First-principles data

crystal, case, method, remark, result
amorphous SiO2 with a surface F density of 4.1 nm⁻², "reaction F* + SiMe3(NMe2) → NMe2* + SiMe3F (SiMe3(NMe2) = (dimethylamino)trimethylsilane), 1.45 nm² supercell, gas pressure 10 Pa", transition-state theory on optB88-vdW//r2SCAN+rVV10, r2SCAN+rVV10 missed its lab check on sticking probabilities; one patch of a glass that a learned potential made; the slab has a lower form; with estimated vibrations, "log10 of the net rate per site in s⁻¹ at 150 °C, ignoring competing reactions -8.3; log10 of the net rate per site in s⁻¹ at 250 °C, ignoring competing reactions -7.4; log10 of the net rate per site in s⁻¹ at 350 °C, ignoring competing reactions -6.7; log10 of the net rate per site in s⁻¹ at 450 °C, ignoring competing reactions -6.2"
clean W(110), "reaction [S]* + Ta(NtBu)(NMe2)3 → NMe2* + [S]Ta(NtBu)(NMe2)2* (Ta(NtBu)(NMe2)3 = (tert-butylimido)tris(dimethylamido)tantalum) at a full inhibitor layer of butanethiol (bound by BuSH → C4H9* + S* + ½ H2; 2.7 per nm²), 1.48 nm² supercell, gas pressure 10 Pa", transition-state theory on rev-vdW-DF2//r2SCAN+rVV10, "not checked against measurements; from a constrained structure, not a true saddle; the product can fall back, so it assumes a further step that takes 1 s; the separated products may be too high; with estimated vibrations", "log10 of the net rate per site in s⁻¹ at 150 °C, ignoring competing reactions -23.4; log10 of the net rate per site in s⁻¹ at 250 °C, ignoring competing reactions -22.4; log10 of the net rate per site in s⁻¹ at 350 °C, ignoring competing reactions -21.9"
amorphous Si3N4 surface with 4.3 NH2 nm⁻² and 4.3 NH nm⁻², "reaction Ru(PhEt)(Et-chd) → Ru(PhEt)* + Et-chd (Ru(PhEt)(Et-chd) = (1-ethyl-1,4-cyclohexadiene)(ethylbenzene)ruthenium) at a full inhibitor layer of acetylacetone (enol) (bound by Hacac + NH2* → C5H7O2* + NH3; 3.4 per nm²), less one molecule per cell,, 1.16 nm² supercell, gas pressure 10 Pa", transition-state theory on optB88-vdW//r2SCAN+rVV10, "not checked against measurements; from a constrained structure, not a true saddle; its edge-sharing tetrahedra may be unusually reactive; one patch of a glass that a learned potential made; the slab has a lower form; with estimated vibrations", "log10 of the net rate per site in s⁻¹ at 150 °C, ignoring competing reactions -18.4; log10 of the net rate per site in s⁻¹ at 250 °C, ignoring competing reactions -13.8; log10 of the net rate per site in s⁻¹ at 350 °C, ignoring competing reactions -10.8"
clean Ru(0001), "reaction [C4H9S]* + AlMe2(OiPr) → Me* + [C4H9S]AlMe(OiPr)* (AlMe2(OiPr) = isopropoxodimethylaluminium) at a full inhibitor layer of butanethiol (bound by BuSH → C4H9S* + ½ H2; 5.7 per nm²), less one molecule per cell,, 1.57 nm² supercell, gas pressure 10 Pa", transition-state theory on optB88-vdW//r2SCAN+rVV10, "not checked against measurements; from a constrained structure, not a true saddle; the product can fall back, so it assumes a further step that takes 1 s; the separated products may be too high; the top may be a constrained point on the way into the layer; with estimated vibrations", "log10 of the net rate per site in s⁻¹ at 150 °C, ignoring competing reactions -2.6; log10 of the net rate per site in s⁻¹ at 250 °C, ignoring competing reactions -5.1; log10 of the net rate per site in s⁻¹ at 350 °C, ignoring competing reactions -6.8"
amorphous Al2O3 with 7.2 OH per 100 Å² of surface, "reaction O-[C3H9Si]* + WCl5 → O-WCl4* + [C3H9Si]Cl at a full inhibitor layer of (dimethylamino)trimethylsilane (bound by SiMe3(NMe2) + H* → SiC3H9* + C2H7N; 2.7 per nm²), less one molecule per cell,, 1.11 nm² supercell, gas pressure 10 Pa", transition-state theory on optB88-vdW//r2SCAN+rVV10, not checked against measurements; one patch of a glass that a learned potential made; the slab has a lower form; with estimated vibrations, "log10 of the net rate per site in s⁻¹ at 250 °C, ignoring competing reactions -2.0; log10 of the net rate per site in s⁻¹ at 400 °C, ignoring competing reactions -1.3; log10 of the net rate per site in s⁻¹ at 550 °C, ignoring competing reactions -1.2"
amorphous HfO2 with 6.7 OH per nm², "reaction O-[C3H9Si]* + Hf(NMe2)4 → O-Hf(NMe2)3* + [C3H9Si]NMe2 (Hf(NMe2)4 = tetrakis(dimethylamido)hafnium) at a full inhibitor layer of hexamethyldisilazane (bound by SiMe3(NHSiMe3) + H* → SiC3H9* + SiC3H11N; 2.5 per nm²), less one molecule per cell,, 1.19 nm² cell, gas at 10 Pa", transition-state theory on r2SCAN+rVV10, "not checked against measurements; from a constrained structure, not a true saddle; one patch of a glass that a learned potential made; other bonds change too; with estimated vibrations", "log10 of the net rate per site in s⁻¹ at 150 °C, ignoring competing reactions -7.4; log10 of the net rate per site in s⁻¹ at 250 °C, ignoring competing reactions -7.4; log10 of the net rate per site in s⁻¹ at 350 °C, ignoring competing reactions -7.5"